First-principles data

- zirconium silicate (I4₁/amd), H at an interstitial site paired with a La dopant on a Zr site (Hᵢ–La_Zr), charge +2, spin 1, about C1 symmetry, nucleus: Si with 4 O at 1.60 to 1.64 Å, 1.64 Å from the atom with the most spin: DD-PBE0 on HSE06 geometries (remark: the defect's images may have set the spin's place; the isotropic part lacks core polarization) isotropic ²⁹Si hyperfine coupling a 14.7 MHz, axial ²⁹Si hyperfine coupling b (A∥ = a + 2b) -0.32 MHz
- diamond cubic silicon (Fd3̄m), Fe at an interstitial site paired with Au at a substitutional site (Feᵢ–Au_Si), charge -1, spin 2, about Cs symmetry, nucleus: Si with 3 Si at 2.34 to 2.39 Å, 1 Au at 2.44 Å and 1 Fe at 2.63 Å, 2.63 Å from the atom with the most spin, mean of 2 alike: HSE06 (remark: the ground state is unsure; the isotropic part lacks core polarization) isotropic ²⁹Si hyperfine coupling a -22.6 MHz, axial ²⁹Si hyperfine coupling b (A∥ = a + 2b) -4.31 MHz